Task: estimate the LAK on r2SCAN geometries result for an O atom (bonded to 1 In, 1 Ga and 1 Zn; 3.29 Å from the defect) at an O vacancy (charge +2; the missing O was bonded to 1 In, 1 Ga and 2 Zn; nearest metals Zn at 1.9 Å, Ga at 2.4 Å, Zn at 2.5 Å, In at 2.6 Å and Ga at 3.4 Å) in amorphous InGaZnO4 (remark: such values missed their lab check; a learned potential made the glass; includes a lasting rearrangement of the glass).
Answer: C_Q(¹⁷O) 3.60 MHz